{"formula": "trigonal CdCu₂O₄Sn", "sg": "P312, No. 149", "xc": "MACE-MPA-0 (machine-learned potential)", "modulus of rigidity (Hill average) [GPa]": 30.48, "Young's modulus (Voigt–Reuss–Hill average) [GPa]": 83.14, "maximum zone-centre vibrational frequency of the computational cell [cm⁻¹]": 643.1, "energy difference ΔE with respect to the P-3m1 ordered configuration [meV per atom]": -183.7}
{"formula": "CdSn2ZnO4", "sg": "Pmm2", "xc": "MACE-MPA-0 (machine-learned potential)", "remark": "doubtful: it relaxed to a cell whose proportions differ from the given one's by over 8%; without LO-TO splitting", "ω_max(Γ) [cm⁻¹]": 515}